Computed values

* gaseous Ni(OH)(acac), name: (acetylacetonato)(hydroxo)nickel: ωB97X-D3(BJ) shortest center-to-ligand Ni-O distance 1.762 angstrom, longest center-to-ligand Ni–O distance 1.954 angstrom, minimum bond angle θ(O–Ni–O) 95 deg, largest ∠O–Ni–O 157 deg
* gaseous Ni(acac)2⁺, doublet, cation of: bis(acetylacetonato)nickel: ωB97X-D3(BJ) (remark: a ground state's spin is unsure) shortest center-to-ligand Ni-O distance 1.812 angstrom, longest center-to-ligand Ni–O distance 1.926 angstrom, minimum bond angle θ(O–Ni–O) 86 deg, largest ∠O–Ni–O 177 deg